Relaxed structures from a DFT study of Au at the Σ3 (112)[1-10] symmetric tilt grain boundary in fcc Cu

They can include metastable forms and reference structures, such as a clean host or a free molecule. Learned potentials proposed many of the starting structures, and made any amorphous part.

A slab (1 Au and 231 Cu atoms), relaxed in r2SCAN with the first 20 atoms held:
232
Lattice="5.0567 6.1932 0 -5.0567 6.1932 0 0 0 54.39" pbc="T T F"
Cu -2.526 3.67 26.237
Cu 0.003 3.67 26.237
Cu 2.531 3.67 26.237
Cu 0.003 9.863 26.237
Cu -3.79 5.796 26.675
Cu -1.262 5.796 26.675
Cu 1.267 5.796 26.675
Cu 3.795 5.796 26.675
Cu -1.262 1.969 27.656
Cu 1.267 1.969 27.656
Cu -1.262 8.162 27.656
Cu 1.267 8.162 27.656
Cu 0.003 0.103 28.703
Cu -1.262 4.193 28.675
Cu 1.267 4.193 28.675
Cu -2.526 6.297 28.703
Cu 0.003 6.297 28.703
Cu 2.531 6.297 28.703
Cu -1.262 10.386 28.675
Cu 1.267 10.386 28.675
Cu 1.281 3.709 6.444
Cu 1.237 9.902 6.445
Cu -1.269 10.066 6.368
Cu -1.269 3.687 6.453
Cu -2.568 5.692 7.057
Cu 0.03 5.692 7.056
Cu 2.523 5.788 7.081
Cu -0.005 11.982 7.081
Au -1.27 7.829 7.524
Cu -1.27 1.617 7.77
Cu 1.204 1.613 7.755
Cu 1.312 7.805 7.755
Cu -2.536 3.672 8.547
Cu -0.004 3.672 8.546
Cu 2.515 3.719 8.541
Cu 0.002 9.912 8.542
Cu -3.798 5.781 9.266
Cu -1.27 5.764 9.258
Cu 1.257 5.781 9.266
Cu 3.786 5.788 9.266
Cu -0.005 1.647 9.994
Cu -2.538 7.846 9.983
Cu 0 7.846 9.983
Cu 2.523 7.84 9.994
Cu -1.268 3.718 10.722
Cu 1.261 3.719 10.72
Cu -1.268 9.915 10.716
Cu 1.259 9.912 10.72
Cu -2.53 5.786 11.448
Cu -0.004 5.786 11.447
Cu 2.525 5.783 11.455
Cu -0.003 11.976 11.455
Cu -1.267 1.654 12.182
Cu 1.263 1.654 12.178
Cu -1.267 7.85 12.172
Cu 1.26 7.847 12.178
Cu -2.532 3.719 12.909
Cu -0.002 3.719 12.909
Cu 2.526 3.718 12.91
Cu -0.004 9.912 12.911
Cu -3.794 5.783 13.643
Cu -1.266 5.784 13.64
Cu 1.261 5.783 13.643
Cu 3.79 5.782 13.646
Cu 0 1.653 14.37
Cu -2.529 7.846 14.368
Cu -0.002 7.846 14.369
Cu 2.526 7.846 14.37
Cu -1.265 3.717 15.099
Cu 1.264 3.716 15.1
Cu -1.264 9.91 15.101
Cu 1.263 9.91 15.1
Cu -2.528 5.78 15.831
Cu 0 5.78 15.831
Cu 2.528 5.78 15.832
Cu 0.001 11.973 15.832
Cu -1.264 1.651 16.558
Cu 1.265 1.651 16.559
Cu -1.264 7.844 16.559
Cu 1.264 7.845 16.559
Cu -2.528 3.715 17.294
Cu 0 3.715 17.294
Cu 2.529 3.715 17.294
Cu 0 9.908 17.295
Cu -3.791 5.777 18.021
Cu -1.263 5.777 18.021
Cu 1.265 5.777 18.021
Cu 3.794 5.777 18.022
Cu 0.002 1.65 18.744
Cu -2.526 7.843 18.744
Cu 0.002 7.843 18.745
Cu 2.53 7.843 18.744
Cu -1.262 3.713 19.493
Cu 1.266 3.713 19.494
Cu -1.262 9.906 19.494
Cu 1.267 9.906 19.493
Cu -2.526 5.775 20.209
Cu 0.002 5.775 20.209
Cu 2.531 5.775 20.209
Cu 0.003 11.968 20.209
Cu -1.261 1.648 20.928
Cu 1.267 1.649 20.928
Cu -1.261 7.842 20.928
Cu 1.267 7.842 20.928
Cu -2.525 3.711 21.701
Cu 0.003 3.711 21.701
Cu 2.532 3.711 21.701
Cu 0.003 9.904 21.701
Cu -3.789 5.769 22.391
Cu -1.261 5.769 22.391
Cu 1.268 5.769 22.391
Cu 3.796 5.769 22.391
Cu 0.004 1.647 23.104
Cu -2.524 7.841 23.104
Cu 0.004 7.841 23.104
Cu 2.533 7.841 23.104
Cu -1.26 3.708 23.93
Cu 1.268 3.708 23.93
Cu -1.26 9.901 23.93
Cu 1.268 9.901 23.93
Cu -2.524 5.76 24.555
Cu 0.004 5.76 24.555
Cu 2.533 5.76 24.555
Cu 0.004 11.953 24.555
Cu -1.258 1.647 25.266
Cu 1.27 1.647 25.266
Cu -1.258 7.84 25.266
Cu 1.27 7.84 25.266
Cu 0.005 2.363 29.819
Cu -2.524 8.556 29.82
Cu 0.005 8.556 29.82
Cu 2.533 8.556 29.82
Cu -3.788 6.604 30.742
Cu -1.259 6.604 30.742
Cu 1.269 6.604 30.742
Cu 3.797 6.604 30.742
Cu -2.522 4.52 31.043
Cu 0.006 4.52 31.043
Cu 2.535 4.52 31.043
Cu 0.006 10.713 31.043
Cu -1.258 2.55 32.006
Cu 1.271 2.55 32.007
Cu -1.258 8.743 32.007
Cu 1.271 8.743 32.007
Cu 0.006 0.494 32.82
Cu -2.523 6.687 32.82
Cu 0.005 6.687 32.82
Cu 2.534 6.687 32.82
Cu -1.259 4.623 33.36
Cu 1.269 4.623 33.36
Cu -1.259 10.817 33.36
Cu 1.269 10.817 33.36
Cu 0.005 2.586 34.195
Cu -2.523 8.779 34.195
Cu 0.005 8.779 34.195
Cu 2.533 8.779 34.195
Cu -3.788 6.708 34.951
Cu -1.26 6.707 34.951
Cu 1.269 6.707 34.951
Cu 3.797 6.707 34.951
Cu -2.525 4.647 35.604
Cu 0.004 4.647 35.604
Cu 2.532 4.647 35.604
Cu 0.004 10.84 35.604
Cu -1.261 2.591 36.381
Cu 1.268 2.591 36.381
Cu -1.261 8.785 36.381
Cu 1.268 8.785 36.381
Cu 0.002 0.523 37.118
Cu -2.526 6.716 37.118
Cu 0.002 6.716 37.118
Cu 2.531 6.716 37.118
Cu -3.791 4.656 37.817
Cu -1.263 4.656 37.817
Cu 1.266 4.656 37.817
Cu 3.794 4.656 37.817
Cu 0.002 2.595 38.567
Cu -2.527 8.788 38.567
Cu 0.002 8.788 38.567
Cu 2.53 8.788 38.567
Cu -3.791 6.723 39.3
Cu -1.263 6.723 39.3
Cu 1.265 6.723 39.3
Cu 3.794 6.723 39.3
Cu -2.528 4.661 40.017
Cu 0 4.661 40.017
Cu 2.528 4.661 40.017
Cu 0 10.854 40.017
Cu -1.265 2.6 40.753
Cu 1.264 2.6 40.753
Cu -1.265 8.793 40.753
Cu 1.264 8.793 40.753
Cu -0.001 0.534 41.485
Cu -2.53 6.727 41.485
Cu -0.001 6.727 41.485
Cu 2.527 6.727 41.485
Cu -3.794 4.665 42.214
Cu -1.265 4.665 42.214
Cu 1.263 4.665 42.214
Cu 3.791 4.665 42.214
Cu -0.001 2.603 42.942
Cu -2.53 8.796 42.942
Cu -0.001 8.796 42.942
Cu 2.527 8.796 42.942
Cu -3.795 6.731 43.672
Cu -1.267 6.731 43.672
Cu 1.262 6.731 43.672
Cu 3.79 6.731 43.672
Cu -2.532 4.662 44.41
Cu -0.003 4.662 44.41
Cu 2.525 4.662 44.41
Cu -0.003 10.855 44.41
Cu -1.268 2.606 45.128
Cu 1.26 2.606 45.128
Cu -1.268 8.799 45.128
Cu 1.26 8.799 45.128
Cu -0.004 0.506 45.842
Cu -2.533 6.699 45.842
Cu -0.004 6.699 45.842
Cu 2.524 6.699 45.842
Cu -1.269 4.648 46.641
Cu 1.26 4.648 46.641
Cu 3.788 4.648 46.641
Cu 1.26 10.841 46.641
Cu -0.004 2.605 47.296
Cu -2.532 8.798 47.296
Cu -0.004 8.798 47.296
Cu 2.525 8.798 47.296
Cu -3.796 6.772 47.925
Cu -1.268 6.772 47.925
Cu 1.261 6.772 47.925
Cu 3.789 6.772 47.925

A slab (1 Au and 232 Cu atoms), relaxed in r2SCAN with the first 20 atoms held:
233
Lattice="5.0567 6.1932 0 -5.0567 6.1932 0 0 0 54.39" pbc="T T F"
Cu -2.526 3.67 26.237
Cu 0.003 3.67 26.237
Cu 2.531 3.67 26.237
Cu 0.003 9.863 26.237
Cu -3.79 5.796 26.675
Cu -1.262 5.796 26.675
Cu 1.267 5.796 26.675
Cu 3.795 5.796 26.675
Cu -1.262 1.969 27.656
Cu 1.267 1.969 27.656
Cu -1.262 8.162 27.656
Cu 1.267 8.162 27.656
Cu 0.003 0.103 28.703
Cu -1.262 4.193 28.675
Cu 1.267 4.193 28.675
Cu -2.526 6.297 28.703
Cu 0.003 6.297 28.703
Cu 2.531 6.297 28.703
Cu -1.262 10.386 28.675
Cu 1.267 10.386 28.675
Au -0.01 1.69 5.585
Cu -1.289 3.764 6.408
Cu 1.269 3.764 6.408
Cu -1.273 9.946 6.46
Cu 1.252 9.946 6.46
Cu -2.528 5.783 7.08
Cu -0.011 5.785 7.097
Cu 2.507 5.783 7.081
Cu -0.01 11.968 7.07
Cu -1.324 1.64 7.791
Cu 1.302 1.64 7.792
Cu -1.258 7.841 7.762
Cu 1.236 7.841 7.762
Cu -2.538 3.717 8.545
Cu 2.515 3.716 8.546
Cu -0.011 3.725 8.561
Cu -0.011 9.905 8.55
Cu -3.808 5.8 9.272
Cu -1.28 5.809 9.26
Cu 1.258 5.809 9.26
Cu 3.786 5.8 9.272
Cu -0.01 1.675 9.981
Cu -2.539 7.865 9.982
Cu -0.01 7.865 9.992
Cu 2.519 7.865 9.981
Cu -1.278 3.741 10.726
Cu 1.26 3.741 10.725
Cu -1.272 9.931 10.727
Cu 1.254 9.931 10.726
Cu -0.008 5.801 11.446
Cu -2.535 5.803 11.453
Cu 2.519 5.802 11.453
Cu -0.008 11.996 11.461
Cu -1.272 1.672 12.177
Cu 1.256 1.672 12.177
Cu -1.274 7.864 12.177
Cu 1.258 7.864 12.177
Cu -2.538 3.736 12.917
Cu -0.008 3.735 12.909
Cu 2.522 3.736 12.917
Cu -0.008 9.928 12.916
Cu -3.798 5.799 13.646
Cu -1.27 5.799 13.644
Cu 1.255 5.799 13.644
Cu 3.783 5.8 13.646
Cu -0.006 1.669 14.369
Cu -2.534 7.862 14.371
Cu -0.006 7.862 14.369
Cu 2.522 7.862 14.371
Cu -1.269 3.731 15.101
Cu 1.258 3.732 15.101
Cu -1.268 9.925 15.106
Cu 1.258 9.926 15.106
Cu -2.532 5.795 15.834
Cu -0.005 5.795 15.834
Cu 2.523 5.795 15.834
Cu -0.004 11.988 15.832
Cu -1.268 1.664 16.559
Cu 1.26 1.665 16.56
Cu -1.268 7.858 16.559
Cu 1.26 7.858 16.559
Cu -2.531 3.727 17.295
Cu -0.004 3.727 17.295
Cu 2.523 3.727 17.296
Cu -0.004 9.921 17.3
Cu -3.795 5.789 18.022
Cu -1.267 5.789 18.024
Cu 1.261 5.789 18.024
Cu 3.79 5.788 18.022
Cu -0.002 1.661 18.747
Cu -2.53 7.854 18.746
Cu -0.002 7.854 18.745
Cu 2.527 7.853 18.746
Cu -1.266 3.723 19.495
Cu 1.263 3.723 19.495
Cu -1.266 9.916 19.495
Cu 1.264 9.916 19.495
Cu -2.53 5.784 20.21
Cu -0.001 5.784 20.211
Cu 2.528 5.784 20.21
Cu -0.001 11.977 20.21
Cu -1.265 1.656 20.929
Cu 1.264 1.657 20.929
Cu -1.264 7.849 20.928
Cu 1.264 7.849 20.928
Cu -2.528 3.718 21.703
Cu 0 3.717 21.701
Cu 2.529 3.718 21.703
Cu 0 9.911 21.702
Cu -3.792 5.775 22.392
Cu -1.263 5.775 22.391
Cu 1.266 5.775 22.391
Cu 3.794 5.775 22.392
Cu 0.002 1.653 23.104
Cu -2.526 7.846 23.104
Cu 0.002 7.845 23.104
Cu 2.53 7.846 23.104
Cu -1.262 3.711 23.931
Cu 1.266 3.711 23.931
Cu -1.262 9.905 23.931
Cu 1.266 9.905 23.931
Cu -2.525 5.763 24.555
Cu 0.003 5.763 24.555
Cu 2.531 5.763 24.556
Cu 0.003 11.957 24.556
Cu -1.26 1.648 25.266
Cu 1.269 1.648 25.265
Cu -1.26 7.842 25.266
Cu 1.268 7.842 25.266
Cu 0.004 2.363 29.819
Cu -2.525 8.556 29.82
Cu 0.004 8.556 29.82
Cu 2.532 8.556 29.82
Cu -3.788 6.604 30.742
Cu -1.26 6.603 30.742
Cu 1.268 6.604 30.742
Cu 3.797 6.604 30.742
Cu -2.523 4.52 31.044
Cu 0.005 4.52 31.044
Cu 2.533 4.52 31.044
Cu 0.005 10.713 31.044
Cu -1.259 2.549 32.007
Cu 1.269 2.549 32.007
Cu -1.259 8.742 32.007
Cu 1.269 8.742 32.007
Cu 0.004 0.492 32.82
Cu -2.524 6.685 32.82
Cu 0.004 6.685 32.82
Cu 2.532 6.685 32.82
Cu -1.261 4.622 33.361
Cu 1.267 4.622 33.361
Cu -1.261 10.815 33.361
Cu 1.267 10.815 33.361
Cu 0.003 2.584 34.195
Cu -2.526 8.777 34.195
Cu 0.003 8.777 34.195
Cu 2.531 8.777 34.195
Cu -3.791 6.705 34.951
Cu -1.262 6.705 34.952
Cu 1.266 6.705 34.952
Cu 3.795 6.705 34.951
Cu -2.528 4.644 35.605
Cu 0 4.644 35.605
Cu 2.529 4.644 35.605
Cu 0 10.838 35.605
Cu -1.264 2.589 36.382
Cu 1.264 2.589 36.382
Cu -1.264 8.782 36.381
Cu 1.264 8.782 36.382
Cu -0.002 0.521 37.118
Cu -2.53 6.714 37.118
Cu -0.001 6.714 37.118
Cu 2.527 6.714 37.118
Cu -3.795 4.653 37.818
Cu -1.267 4.653 37.818
Cu 1.262 4.653 37.818
Cu 3.79 4.653 37.818
Cu -0.002 2.592 38.568
Cu -2.531 8.786 38.568
Cu -0.002 8.786 38.568
Cu 2.526 8.786 38.568
Cu -3.796 6.72 39.3
Cu -1.267 6.721 39.3
Cu 1.261 6.721 39.3
Cu 3.789 6.72 39.3
Cu -2.533 4.658 40.018
Cu -0.005 4.658 40.018
Cu 2.524 4.658 40.018
Cu -0.005 10.851 40.018
Cu -1.269 2.597 40.754
Cu 1.259 2.597 40.754
Cu -1.27 8.79 40.754
Cu 1.259 8.79 40.754
Cu -0.006 0.531 41.485
Cu -2.535 6.724 41.485
Cu -0.006 6.724 41.485
Cu 2.522 6.724 41.485
Cu -3.799 4.662 42.215
Cu -1.27 4.662 42.215
Cu 1.258 4.662 42.215
Cu 3.786 4.662 42.215
Cu -0.007 2.6 42.943
Cu -2.535 8.793 42.943
Cu -0.007 8.793 42.943
Cu 2.522 8.793 42.943
Cu -3.8 6.728 43.673
Cu -1.272 6.728 43.673
Cu 1.256 6.728 43.673
Cu 3.785 6.728 43.673
Cu -2.537 4.659 44.41
Cu -0.009 4.659 44.41
Cu 2.519 4.659 44.41
Cu -0.009 10.852 44.41
Cu -1.274 2.603 45.129
Cu 1.254 2.603 45.129
Cu -1.274 8.796 45.129
Cu 1.254 8.796 45.129
Cu -0.01 0.503 45.842
Cu -2.538 6.696 45.842
Cu -0.01 6.696 45.842
Cu 2.518 6.696 45.842
Cu -1.274 4.645 46.642
Cu 1.254 4.645 46.641
Cu 3.782 4.645 46.642
Cu 1.254 10.838 46.642
Cu -0.009 2.602 47.296
Cu -2.538 8.795 47.296
Cu -0.009 8.795 47.296
Cu 2.519 8.795 47.296
Cu -3.802 6.768 47.925
Cu -1.274 6.768 47.925
Cu 1.255 6.768 47.925
Cu 3.783 6.768 47.925
